DFT results

polar orthorhombic (Pca21) HfO2 with Sn on 6.25% of the cation sites and uncompensated vacancies on 3.12% of the O sites, stress-free, one quasi-random Hf30Sn2O62 cell, uniform polarization reversal with oxygen crossing the cation planes, through Pbcm; HSE06 on r2SCAN+rVV10 geometries (remark: not checked against measurements); polarization reversal barrier 171.9 meV per formula unit
clean RuAl(110) surface, Si atom (bonded to 2 H, and to 2 Ru of the surface) of intact adsorbed SiH2, coverage 1.00 × 10¹⁴ cm⁻²; r2SCAN+rVV10 (remark: at best metastable, as a reacted form is lower); Si-H bond distance 1.50 Å; interatomic distance of the Si-Ru bond (adsorbate to substrate) 2.39 Å; height above the topmost non-hydrogen atom of the adsorbate-free surface 1.9 Å
hydroxylated MgO(111), with 13.1 bridging OH per nm², N atom (in C6H18HfN3; bonded to 2 C and Hf; accepting an H bond from O; one of 3 alike) of the adsorbed product of the step O-H* + Hf(NMe2)4 → O-Hf(NMe2)3* + HNMe2, coverage 1.09 per nm²; r2SCAN ΔSCF on r2SCAN+rVV10 geometries (remark: not checked against measurements; the product may have lower forms); N 1s ΔBE (ref.: N bound to 2 C and 1 Hf in gaseous Hf[N(CH3)2]4) -2.66 eV; initial-state N 1s CLS vs N bonded to 2 C and Hf in Hf(NMe2)4(g) -1.94 eV; electronic relaxation contribution to the nitrogen 1s core-electron binding energy shift relative to N bound to 2 C and Hf in gas-phase Hf[N(CH3)2]4 -0.72 eV
Gd-doped wurtzite AlN with Gd on 16.7% of cation sites, (0001) film, biaxial strain ε = -3%, one quasi-random cation arrangement in an Al40Gd8N48 cell; r2SCAN+rVV10; crystal density 4.700 g/cm^3; effective polar phonon frequency (⊥ c) 614 cm^-1; effective frequency of polar phonons polarised along c 557 cm^-1
Mn at the Σ19(331)[1-10] STGB in fcc Cu, on a Cu site at a distance of 3.5 Å from the grain boundary plane, 1 solute atom per 1.11 nm² of boundary; r2SCAN (remark: this method missed its lab check); energy of the segregated solute minus that of the solute on a substitutional site in bulk Cu 0.06 eV
dissociative electron attachment to gas-phase SbO(OH) yielding Sb(OH)⁻ + O; r2SCAN-D4//ωB97X-D3(BJ) (remark: not checked against measurements); Eth (thermochemical, 0 K) 3.82 eV
alpha-Al2O3, vacancy on the Al sublattice (VAl), charge -2, spin 1/2, about C1 symmetry, nucleus: O with 3 Al at 1.77 to 1.84 Å, 2.7 Å from the atom with the most spin; r2SCAN on HSE06 geometries; ¹⁷O nuclear quadrupole coupling e²Qq/h 3.80 MHz; Voronoi atomic spin population ρ 0.035 electrons
reaction Ni(iPr-dad)2(g) + 2 SiH2I2(g) → NiSi2(s) + 2 CH3C(CH2)NH2(g) + 2 CH2CNH(g) + 3 C2H4(g) + 4 HI(g), iPr-dad: 1,4-diisopropyl-1,4-diazabutadiene; rev-vdW-DF2 (remark: this method missed its lab check, putting depositions too far uphill); electronic energy of reaction 7.64 eV; Gibbs free energy of reaction at 200 °C and 1 bar partial pressure of each gas 0.65 eV; Gibbs free energy of reaction at 300 °C and 1 bar partial pressure of each gas -0.66 eV; Gibbs free energy of reaction at 400 °C and 1 bar partial pressure of each gas -1.96 eV
[In(H2O)6]3+ + C5H10NO2S- = [In(C5H10NO2S)(H2O)4]2+ + 2 H2O (aqueous), ligand, in any protonation state: L-methioninate; ωB97M-V/SMD//B3LYP-D4 with 12 explicit outer waters (remark: this method missed its lab check; the method's mean absolute error on like measurements is 1.8 log units); log10 of the complex formation constant at 25 °C 7.6; ΔG° of reaction at 25 °C -43.6 kJ mol⁻¹
baddeleyite-type HfO2, interstitial N (N_i), charge 0, spin 1/2, about C1 symmetry, nucleus: O with 3 Hf at 2.04 to 2.11 Å, 3.18 Å from the atom with the most spin; DD-PBE0 on HSE06 geometries; ¹⁷O A_iso -2.15 MHz; anisotropic ¹⁷O hyperfine coupling constant b (A∥ = a + 2b) -0.97 MHz; Voronoi atomic spin population ρ 0.004 electrons
SiH3CH2CHCH2(a) → SiH2CH2CHCH2(a) + H(a) on CoSi(100)-Co/Si; rev-vdW-DF2 (remark: the barrier may be too low, as DFT didn't follow the whole path; it probably has a faster way to split); d(Si–H) at the transition state for the bond being cleaved 2.70 Å; imaginary frequency of the transition state (magnitude, rigid slab) 300 cm^-1; q_Bader(ads) at the TS -0.40 e; zero-point energy contribution to the forward activation barrier -0.09 eV
OH-terminated α-cristobalite SiO2(101) with 4.9 single Si-OH groups per nm², band of the Hf-O stretch of OH bonded to Hf (mixed with the Hf-O stretch of O bonded to two Hf; skeletal bend at Hf bonded to five O; one mode per cell) at the reacting site after the step Hf-O-H* + HfCl4 → Hf-O-HfCl3* + HCl (earlier: HfCl4 binds at O-H and loses Cl as HCl, then H2O replaces the grafted group's Cl with OH, releasing HCl (three times)), cell area 1.6 nm²; PBEsol (remark: not checked against measurements; the product may have lower forms; rough, from few k-points); total in-plane IR intensity per cell (both components added) 330 km/mol
Cl-covered Si(110), reaction SiH4(g) + Cl* → SiH3* + HCl(g) (exchange with a surface group; the two bonds swap partners) at a surface Si atom, 1.25 nm² surface cell; RPBE//r2SCAN+rVV10 (remark: not checked against measurements; includes the strain of a crowded layer); adsorption energy before reaction, E(adsorbed) − E(separated) 0.08 eV; E(separated products) − E(separated reactants) 0.80 eV; reaction energy ΔE, separated reactants → adsorbed products (before desorption) 0.86 eV; desorption energy of the gas-phase product -0.06 eV
lanthanum substituted on the hafnium site at the 180° domain wall on (010) in ferroelectric Pca2_1 HfO2, with the tetragonal pattern kept and the polar layers in register, at -1% biaxial strain across the polar axis, charge -1, defect at (0, 0, 0) of the non-polar parent's cell, one defect per 53 Å² of wall; HSE06 on r2SCAN+rVV10 geometries (remark: not checked against measurements; the wall slides freely from some places; uncorrected for its images' field, which can attract the wall); Eb to the domain wall (positive if attractive) 0.241 eV
MgSiO3 in the amorphous state, reaction Si-O + H2O → Si-OH + H-O of one molecule with one Si-O bond, at one 1.6 Å bond chosen for a low-energy saddle point, where the Si under attack has 4 O neighbours and the leaving O has 1 Si and 3 Mg, its other bonds lying at 116°, 118° and 139° to this one; r2SCAN on r2SCAN+rVV10 geometries (remark: barely checked against measurements; a learned potential made the glass; other bonds change too; probably about 0.2 eV too low, to judge by coupled cluster on molecules; the search is unsure in glasses with a metal; the attacked bond doesn't fully break; counted from a lower form of the glass); barrier height ΔE‡ relative to the infinitely separated molecule and glass 0.25 eV
CdTe, H diffusing interstitially, path: the lowest for long-range travel, charge +1; HSE06 (remark: not checked against measurements); barrier height for migration 0.64 eV; ΔVm (> 0 if the migration barrier rises under compression) -11.7 Å3; strain derivative of the migration barrier for biaxial strain in the (001) plane (tensile positive), minimum over orientations 2 meV/%; highest slope of migration energy vs. tensile biaxial strain in the (001) plane among hop orientations 56 meV/%; lowest (signed) strain coefficient of the migration energy among orientations, under uniaxial tension along [110] 1 meV/%; largest (most positive) strain coefficient of the migration energy among orientations, under uniaxial tension along [110] 54 meV/%